First-principles data

Mg6IrCu2 [No. 164]
functional: r2SCAN
D(E) averaged from about 0.2 eV below to about 0.2 eV above E_F: 0.357 states/eV per atom

ordered Sr0.75Ca0.25Cl2 [No. 221]
functional: PBEsol
ε_∞ (isotropic average): 3.069
κ_l,avg (300 K): 1.606 W/m·K
mean phonon thermal conductivity κ_ph at 300 K, excluding phonon-isotope scattering: 1.611 W/m·K
zero-frequency electronic refractive index (directional average): 1.752
birefringence n_∥ − n_⊥ relative to the optic axis: 0.000

Y2FeZnC [No. 123], uniaxial [110] strain of +3.6%
functional: r2SCAN
computed bandgap: 0.00 eV

Ba2SeH2 [I4/mmm]
functional: LDA
volume: 22.8 Å^3/atom

Mo4Al3Pt [Fmm2]
functional: SevenNet-l3i5 (machine-learned potential)
remark: without LO-TO splitting
highest optical phonon frequency at Γ: 309 cm⁻¹

RhCuAl [No. 164]
functional: r²SCAN-L
volume: 13.1 Å^3/atom

SrTlO6I [P312]
functional: r2SCAN
low-frequency dielectric constant: 11.1

HfAu2Cu [No. 123], in the TaAu2Cu lattice
functional: PET-OMat-S (machine-learned potential)
remark: without LO-TO splitting
highest optical phonon frequency at Γ: 181 cm⁻¹